First-principles data

r2SCAN meta-GGA gives an O monovacancy (VO) in wurtzite BeO (space group P6_3mc, no. 186) (remark: some electrons of v_O(-4) may be the host's own; v_O(-4) has rearranged away from the named sites; v_O(-4) may not be converged; the host may rearrange around v_O(-4)) a transition level above valence band (-2/-4) of 8.07 eV.
HSE06 hybrid DFT gives a Bi monovacancy (VBi) in BiScO3 (space group Pnma, no. 62) (multiplicity 4, Wyckoff letter c, fractional position 0.11, 0.25, 0.19) (remark: The perfect crystal gains by a distortion that a defect or a carrier set off in another calculation, so it is probably unstable at 0 K, and these numbers are for the undistorted form) a transition level above valence band (+1/0) of 0.61 eV, a transition level below conduction band (+1/0) of 3.28 eV, a transition level above valence band (-2/-3) of 0.93 eV and a transition level below conduction band (-2/-3) of 2.97 eV.